Simulation summary

* OsBe4Si in F-43m: r2SCAN meta-GGA absorption cross section per particle volume (C_abs/V) for a small sphere immersed in water, 400 to 700 nm 5.1 μm²/μm³, absorption cross section per particle volume (C_abs/V) for a small sphere immersed in water, 700 to 1350 nm 0.96 μm²/μm³
* monoclinic C14H8Cl2CuO4 in P2_1/c: HSE06 hybrid DFT calculated band gap E_g 2.75 eV
* cubic TaNaF6 in Fm-3m: r2SCAN shifted to the HSE06 gap long-wavelength refractive index 1.38, high-frequency relative permittivity 1.90, index of refraction n for 589 nm light 1.39, V_d 67, absorption threshold for vertical transitions at α = 1 μm⁻¹ 8.75 eV, calculated absorption onset energy minus bandgap 0.06 eV
* TiSeO3F2 in P21/c: r2SCAN+rVV10 mean net atomic charge of Ti from Bader analysis 2.46 e, mean net atomic charge of Se from Bader analysis 2.23 e, mean net atomic charge of O from Bader analysis -1.10 e, mean net atomic charge of F from Bader analysis -0.70 e
* SrCaGa2Si2 in P63/mmc: r2SCAN meta-GGA V_zz at the Si nucleus -0.92 ×10²¹ V/m², silicon electric field gradient (EFG) asymmetry parameter 0.00
* orthorhombic In4ZnSr in Cmcm: r2SCAN meta-GGA mean atomic volume 25.7 A^3/atom
* tetragonal InIrCu2 in P4/mmm, Ir-193 Moessbauer spectrometry: r2SCAN meta-GGA δ(Ir) relative to metallic Ir -1.11 mm/s
* Bi2Po2Se in R-3m: r2SCAN+rVV10 electron DOS effective mass 0.053 mₑ, conduction band effective density of states N_c at 300 K 3.1e+17 per cm³, gap to the next-higher conduction band 0.91 eV, effective mass of holes 0.12 mₑ, effective hole mass for density of states calculations 0.11 mₑ, effective density of states in the valence band at 300 K 8.7e+17 per cm³